Simulation summary

compound; case; method; remark; result
wurtzite GaN with B on 16.7% of the cation sites; (0001) film at +1% biaxial strain, one quasi-random Ga40B8N48 cell, single domain; LDA; "not checked against measurements; linear only in small strains"; "elastic constant C11 386 GPa; elastic constant C12 129 GPa; elastic constant C13 109 GPa; elastic constant C33 411 GPa; elastic constant C44 112 GPa"
Ru(acac)3 adsorbed on Ru(0001) precovered with 5.0 H per nm²; 1.59 nm² cell, acac: acetylacetonate; optB88-vdW//rev-vdW-DF2; "the same calculation in rev-vdW-DF2 missed its lab check on clean surfaces; the search may have missed a lower arrangement of the layer"; "adsorption energy (negative if bound) -2.89 eV; change in adsorption energy from the clean surface (positive if weaker) 0.18 eV"
short-circuited Pt/PbTiO₃/Pt heterostructure (tetragonal P4mm film, all layers (001)-oriented); 17 cation planes thick, ending in TiO2, fcc Pt strained to fit the film, abrupt single-domain model, with Zr in place of all the outermost cations at its top interface, polarized toward the top interface; PBEsol on r2SCAN+rVV10 geometries; "the same calculation in HSE06 missed its lab check; a band edge is near the Fermi level in r2SCAN+rVV10, so carriers may spill into the film"; "electron barrier (interface that the polarization points away from) 0.85 eV; electron barrier (interface that the polarization points toward) 1.55 eV; hole barrier (interface that the polarization points away from) 0.87 eV; hole barrier (interface that the polarization points toward) 0.18 eV"
wurtzite-type CoO(0001) surface with a bridging OH coverage of 5.7 nm⁻² (model of the native oxide of Co); "reaction [C5H7O2]* + Ru(tmm)(CO)3 → [C5H7O2]Ru(tmm)(CO)2* + CO (Ru(tmm)(CO)3 = tricarbonyl(trimethylenemethane)ruthenium) at a full inhibitor layer of acetylacetone (enol) (bound by Hacac + OH* → C5H7O2* + H2O; 2.8 per nm²), less one molecule per cell,, 1.40 nm² cell"; r2SCAN+rVV10; "not checked against measurements; a higher saddle may lie on the way"; "transition-state energy (relative to the separated reactants) 2.10 eV; activation barrier (from the adsorbed state) 2.80 eV"